Computed values

Calculations on the O vacancy in GaInO4Zn [R3m] (ordered cell, site: O (nearest neighbors 1 Ga, 3 In), charge state: +2, carrier scattering excluded, directional avg.) with PBEsol (partly with r2SCAN force constants) + T-matrix and Boltzmann transport (remark: the same calculation in r2SCAN missed its lab check on dopants that give free carriers; the defect's scattering is probably a little low; the real, disordered material conducts heat much less well; a lower structure may have been missed; this charge state may not be the stable one) yield a 300 K lattice thermal conductivity at a defect density of 1E17 cm-3 of 23.2 W/m-K, a k_L (300 K, defect conc. 1e18 cm⁻³) of 23.2 W/m-K, a κ_ph (T = 300 K, n_def = 1 × 10¹⁹ cm⁻³) of 22.6 W/m-K, a lattice thermal conductivity at room temperature for a defect concentration of 1 × 10²⁰ cm⁻³ of 19.5 W/m-K and a κ_L at room temperature with 1 × 10²¹ defects/cm³ of 12.2 W/m-K.

Calculations on an O-for-P substitution (OP) in InP (defect charge -1, concentration 1e20 cm⁻³, carrier-phonon scattering not included) with r2SCAN + T-matrix and Boltzmann transport (remark: this method missed its lab check on dopants that give free carriers) yield a lattice thermal conductivity at room temperature with defect scattering from the mass difference only of 61.8 W/m-K.

Calculations on Br on Ge's site in diamond-cubic Ge [Fd-3m] (charge +1, no free-carrier scattering, 1e20 defects/cm³) with r2SCAN + T-matrix and Boltzmann transport (remark: this method missed its lab check on dopants that give free carriers; rough, as its electronic state depends on the k-points; rough, as an atom is too loosely held to be harmonic) yield a lattice thermal conductivity at room temperature with defect scattering from the mass difference only of 60.2 W/m-K and a κ_lat at room temperature with the defect modeled as a pure force-constant perturbation of 28.3 W/m-K.

Calculations on F on N's site in BN [F-43m] (neutral, 1e20 defects/cm³) with PBEsol (partly with r2SCAN force constants) + T-matrix and Boltzmann transport (remark: the same calculation in r2SCAN missed its lab check; from a small supercell, whose images affect the defect strongly; rough, as a distortion around the defect is nearly unstable) yield a lattice contribution to thermal conductivity at room temperature including boundary scattering with L_b = 20 nm of 56.9 W/m-K, a lattice contribution to thermal conductivity at room temperature including boundary scattering with L_b = 100 nm of 139 W/m-K and a lattice contribution to thermal conductivity at room temperature including boundary scattering with L_b = 1000 nm of 252 W/m-K.

Calculations on a Sb-for-Si substitution (SbSi) in β-N4Si3 [P6_3/m] (orientationally averaged, 1×10²⁰ cm⁻³ defects in the -1 charge state, Sb displaced on relaxation into an interstitial–vacancy-like pair, without phonon–carrier scattering) with HSE06 (partly with r2SCAN force constants) + T-matrix and Boltzmann transport (remark: the same calculation in r2SCAN missed its lab check on dopants that give free carriers; the defect's scattering is probably a little low; this method makes the pure crystal's conductivity far too high) yield a κ_lat at room temperature with the defect modeled as a pure force-constant perturbation of 95.3 W/m-K.

With r2SCAN + T-matrix and Boltzmann transport, we obtain for a Pb-for-Si substitution (PbSi) in 4H-CSi (4H structure, uncharged defect at the h site of the Si sublattice, mean over all directions) (remark: this method missed its lab check; rough, as it's largely extrapolated to long waves) a κ_L at room temperature with 1 × 10²¹ defects/cm³ of 38.2 W/m-K.

Calculations on an O-for-As substitution (OAs) in AsGa (charge state -1, off-center O, free-carrier scattering neglected, defect concentration 1×10²⁰ cm⁻³) with PBEsol (partly with r2SCAN force constants) + T-matrix and Boltzmann transport (remark: the same calculation in r2SCAN missed its lab check on dopants that give free carriers; the defect's scattering is probably a little low; from a small supercell, whose images affect the defect strongly; rough, as an atom is too loosely held to be harmonic) yield a lattice contribution to thermal conductivity at room temperature including boundary scattering with L_b = 20 nm of 4.23 W/m-K, a lattice contribution to thermal conductivity at room temperature including boundary scattering with L_b = 100 nm of 7.12 W/m-K and a lattice contribution to thermal conductivity at room temperature including boundary scattering with L_b = 1000 nm of 9.54 W/m-K.

Calculations on interstitial F in wurtzite ZnO [P63mc] (charge -1, no free-carrier scattering, 1e20 defects/cm³, averaged over directions) with r2SCAN + T-matrix and Boltzmann transport (remark: this method missed its lab check on dopants that give free carriers; the defect's scattering is probably a little low) yield a lattice contribution to thermal conductivity at room temperature including boundary scattering with L_b = 20 nm of 9.43 W/m-K, a lattice contribution to thermal conductivity at room temperature including boundary scattering with L_b = 100 nm of 17.4 W/m-K and a lattice contribution to thermal conductivity at room temperature including boundary scattering with L_b = 1000 nm of 27.5 W/m-K.